Simulation summary

TiNiSi4 in P4/mmm, #123, Cu-on-Ni substitution, 1 in 4 | GGA-PBEsol | near-Fermi-level density of states (DOS, window half-width ≈ 0.4 eV) 0.304 states/eV per atom
Si2CGe in R3m, #160 | r²SCAN | near-Fermi-level density of states (DOS, window half-width ≈ 0.4 eV) 0.157 states/eV per atom
RbWN2F in P4/mmm, #123, neutral missing Rb atom, 30-atom cell | LAK (remark: doubtful: the average over energy may be far from the value at the Fermi level itself, and can even change the other way) | near-Fermi-level density of states (DOS, window half-width ≈ 0.4 eV) 0.324 states/eV per atom
SnGe6Pb in P3m1, #156, In-on-Ge substitution (site 4 of 6), 1 in 24 | GGA-PBEsol | near-Fermi-level density of states (DOS, window half-width ≈ 0.4 eV) 0.117 states/eV per atom
Li2MnNiO4 in I-4m2, #119, neutral Ni-on-Mn antisite defect, 32-atom cell | GGA-PBEsol | near-Fermi-level density of states (DOS, window half-width ≈ 0.4 eV) 0.292 states/eV per atom | spin polarization near the Fermi level 8.59 % | maximum local spin moment 3.247 μB
Fe2SnSi in P-6m2, #187 | GGA-PBEsol | near-Fermi-level density of states (DOS, window half-width ≈ 0.4 eV) 0.862 states/eV per atom | spin polarization near the Fermi level -52.54 % | maximum local spin moment 1.365 μB
YRu3B2 in P6/mmm, #191 | GGA-PBEsol | near-Fermi-level density of states (DOS, window half-width ≈ 0.4 eV) 0.647 states/eV per atom
InAl3C3 in P-6m2, #187 | GGA-PBEsol | near-Fermi-level density of states (DOS, window half-width ≈ 0.4 eV) 0.258 states/eV per atom
hexagonal close-packed Al, substitutional In, 3.12% In | GGA-PBE | near-Fermi-level density of states (DOS, window half-width ≈ 0.4 eV) 0.399 states/eV per atom
Ni2AuSn in P4/mmm, Cd substituting for Sn, 1 in 8 | r²SCAN | near-Fermi-level density of states (DOS, window half-width ≈ 0.4 eV) 0.547 states/eV per atom
WMoN2 in P-6m2 | r²SCAN | near-Fermi-level density of states (DOS, window half-width ≈ 0.4 eV) 0.542 states/eV per atom
1T-TiSe2 in P-3m1, #164 | r2SCAN+rVV10 | near-Fermi-level density of states (DOS, window half-width ≈ 0.4 eV) 0.256 states/eV per atom